Simulation summary

compound & symmetry & method & remark & energy of formation [eV per atom] \\
\hline
Y2Rh2PbSi & Imma & DFT-LDA & - & -0.78 \\
orthorhombic zirconium monosulfide & Cmcm & r2SCAN+SOC & - & -1.78 \\
orthorhombic In$_2$GaAsSb$_2$ & Imm2 & DFT (PBEsol) & - & -0.11 \\
tetragonal TiGeAs & I4mm & PET-OMat-S (machine-learned potential) & - & -0.44 \\
tetragonal MgY$_2$Ag & P4/mmm & r2SCAN+SOC & - & -0.22 \\
cubic Ta$_2$CrRu & Fm$\bar{3}$m & RPA@PBEsol & doubtful: it includes the strain energy of another functional's geometry & -0.31 \\
monoclinic Rb$_4$K$_4$Se$_3$S & Pm & DFT (PBEsol) & - & -1.07 \\
ZrRh2Li & P4/mmm & SCAN & doubtful: it includes the strain energy of another functional's geometry & -0.67 \\
orthorhombic Ta$_3$CN$_2$ & Amm2 & TM & doubtful: it includes the strain energy of another functional's geometry & -0.95 \\
WRuNi2 & I-4m2 & RPA@r2SCAN & - & -0.01 \\
orthorhombic BeCd$_4$Se$_3$Te$_2$ & Imm2 & MACE-MPA-0 (machine-learned potential) & - & -0.52 \\
YHfZr2 & P4/mmm & r2SCAN meta-GGA & - & 0.18 \\
monoclinic RuPSe & P2$_1$/c & DFT (PBEsol) & - & -0.53 \\
hexagonal hafnium disilicide & P6$_2$22 & rMS-RPBEl & - & -0.46 \\
orthorhombic V$_2$TiReS$_8$ & Pmm2 & r2SCAN+D3(BJ) & - & -1.11 \\
tetragonal barium gallate & I4$_1$/a & HSE06 hybrid DFT & - & -1.97 \\
monoclinic CuAgHgSnSe$_2$Te$_2$ & C2 & DFT (PBEsol) & - & -0.16 \\
trigonal TlNaCu$_2$Se$_2$ & P$\bar{3}$m1 & DFT-LDA & doubtful: it includes the strain energy of another functional's geometry & -0.38 \\
orthorhombic K$_2$Li$_2$TeSe & Pmc2$_1$ & optPBE-vdW & - & -1.18 \\
AlCs$_{2}$Cl$_{5}$ & I4mm, #107 & PET-OMAD-S (machine-learned potential) & - & -1.88 \\
tetragonal YTiSb & P4/nmm & r2SCAN meta-GGA & - & -0.88 \\
monoclinic Sr$_2$CdB$_2$O$_6$ & C2/m & DFT (PBEsol) & - & -2.54 \\
tetragonal WNi$_3$Mg$_2$ & P4/mmm & HSE06 hybrid DFT & - & 0.00 \\
tetragonal In$_2$Ga$_5$As$_7$ & I$\bar{4}$m2 & TM & doubtful: it includes the strain energy of another functional's geometry & -0.25 \\
orthorhombic BeZn$_2$S$_2$Te & Imm2 & r2SCAN meta-GGA & - & -0.80 \\
cubic MgTaIrZn & F$\bar{4}$3m & DFT (PBEsol) & - & -0.30 \\
rhombohedral InGa$_4$PSb$_4$ & R3m & WC & - & -0.09 \\
monoclinic Cd$_4$STe$_3$ & C2/m & DFT-LDA & doubtful: it includes the strain energy of another functional's geometry & -0.30 \\
trigonal ScHfSnN & P$\bar{3}$m1 & DFT (PBEsol) & - & -1.29 \\
hexagonal InAuO$_2$ & P6$_3$/mmc & SCAN & - & -1.19 \\
tetragonal RbNiSe$_2$ & I$\bar{4}$m2 & r2SCAN meta-GGA & - & -0.62 \\
tetragonal Nb$_6$MoZn & I4/mmm & PET-OMat-S (machine-learned potential) & - & 0.03 \\